1. monoclinic HfO2(001) between Ti3AlC(001) electrodes, Ti atom (bonded to 1 N at 2.08 Å, 1 O at 2.47 Å and 4 Al at 2.73 to 3.03 Å; bonded to the added N; in the electrode's outer plane) at N on C's site (2.1 Å into the electrode from the electrode's outer plane) in a stack: r2SCAN ΔSCF (remark: atoms' shifts narrowly missed their lab check; one small model of the interface; the stack's own moments are left out) EB(Ti 2p, with defect) − EB(Ti 2p, same atom without defect) -0.12 eV
2. rutile (titania), Ti-site Re (Re_Ti), charge +3, atom: Ti with 6 O at 1.88 to 2.10 Å, 3.7 Å from the defect: HSE06 ΔSCF on r2SCAN geometries (remark: such values missed their lab check, which had only other elements) Ti 2p core-electron binding energy shift (ΔCEBE) relative to the pristine lattice -0.08 eV
3. monoclinic hafnia (space group P2_1/c, #14), Lu–Ti complex (Lu_Hf–Ti_Hf), charge -1, atom: Ti with 7 O at 1.83 to 2.41 Å, part of the defect: HSE06 ΔSCF on r2SCAN geometries (remark: such values missed their lab check, which had only other elements) Ti 2p core-level binding energy shift relative to substitutional Ti on the Hf site in charge state 0 -0.30 eV
4. hafnon (hafnium orthosilicate), Ti–H complex (Ti_Hf–H_i), charge +1, atom: Ti with 8 O at 1.91 to 2.33 Å, part of the defect: r2SCAN ΔSCF (remark: such values missed their lab check, which had only other elements) Ti 2p core-level binding energy shift relative to substitutional Ti on the Hf site in charge state 0 0.35 eV, initial-state Ti 2p binding-energy shift with respect to the Ti_Hf defect with charge 0 0.36 eV, final-state component of the Ti 2p CLS (vs. Ti_Hf with q = 0) -0.01 eV
5. amorphous SiO2 between TiN(001) electrodes with 1.7 more O per nm², Ti atom (bonded to 1 O at 1.84 Å and 5 N at 2.10 to 2.22 Å; bonded to the added O; in the electrode's outer plane) at interstitial O (1.8 Å into the amorphous SiO2 from the electrode's outer plane) in a stack: LAK ΔSCF on r2SCAN geometries (remark: atoms' shifts narrowly missed their lab check; one small model of the interface) EB(Ti 2p, with defect) − EB(Ti 2p, same atom without defect) 0.63 eV
6. beta-gallium(III) oxide (space group C2/m, #12), Be–Ti complex (Be_Ga–Ti_Ga), charge 0, on the Ga site with 4 O at 1.84 to 1.87 Å and the Ga site with 6 O at 1.94 to 2.08 Å, atom: Ti with 6 O at 1.81 to 2.24 Å, part of the defect: r2SCAN ΔSCF (remark: such values missed their lab check, which had only other elements) Ti 2p core-level binding energy shift relative to substitutional Ti on the Ga site in charge state +1 -0.62 eV, initial-state Ti 2p binding-energy shift with respect to the Ti_Ga defect with charge +1 -0.74 eV, final-state component of the Ti 2p CLS (vs. Ti_Ga with q = +1) 0.12 eV